{"compound": "CdHgZn2S4", "space_group": "P3m1", "system": "at 8 GPa", "method": "r²SCAN+D3(BJ)", "computed Eg (direct) [eV]": 1.287}
{"compound": "YSc2GaN4", "space_group": "Cm", "system": "at 16 GPa", "method": "GGA-PBE", "electron effective mass m* [m₀]": 0.28}
{"compound": "HfZrO4", "space_group": "Pc", "system": "at 3 GPa", "method": "GGA-PBE", "maximum distance from Hf to its first-shell neighbors [Å]": 2.248, "volume change [%]": -1.595}
{"compound": "L12 Cu3Pd", "method": "SevenNet-l3i5 (machine-learned potential)", "Voigt–Reuss–Hill shear modulus [GPa]": 51.45, "Hill Young's modulus EH [GPa]": 138.7, "C11 [GPa]": 186.8, "C12 [GPa]": 133.9, "C44 [GPa]": 80.08, "Poisson's ratio (Hill)": 0.347}
{"compound": "ZrSnHf2Si4O16", "space_group": "Immm", "system": "(001)-plane biaxial strain: -2.4%", "method": "HSE06@PBE", "computed VBM–CBM gap [eV]": 4.2}
{"compound": "Bi2RuVO6", "space_group": "P4/mmm", "method": "r²SCAN", "remark": "doubtful: the run may have ended in a false, metastable or unconverged electronic or spin state", "density of states within about 0.2 eV of the Fermi energy [states/eV per atom]": 0.652, "largest on-site spin moment [μB]": 0.001}
{"compound": "Ni", "space_group": "Fm-3m", "system": "no spin", "method": "GGA-PBEsol", "energy with respect to the ferromagnetically initialized state [meV per Ni atom]": 49.40}
{"compound": "SiGe", "space_group": "Cm", "method": "Tersoff (force field)", "cell volume per atom [Å3/atom]": 21}